{"compound": "NdSiO", "space_group": "#12", "method": "HISS", "remark": "not the ground state; doubtful: the result may owe much to the strain of another method's geometry", "computed band gap [eV]": 0.90}
{"compound": "Ca4HfPtO8", "space_group": "#10", "system": "ε_biax = -4.5% in the (010) plane", "method": "r²SCANh", "computed band gap [eV]": 2.13}
{"compound": "MoMnAs", "space_group": "#129", "system": "under uniaxial strain of -1.5% in the [100] direction", "method": "GGA-PBEsol", "computed band gap [eV]": 0.00}
{"compound": "TiRu6Si5", "space_group": "#65", "method": "r²SCAN+SOC", "computed band gap [eV]": 0.00}